DFT results

HSE06 hybrid DFT gives the (110) surface of Cu2GaAlSe2S2 (C2) (ending in Se over Ga, from the bulk band edges) an electron affinity χ of 3.80 eV.

HSE06 hybrid DFT gives the Nb2SiSe4 (001) surface (P21/c) (top layer 2 Se, then Nb2Si, from the bulk band edges) an electron affinity χ of 4.40 eV.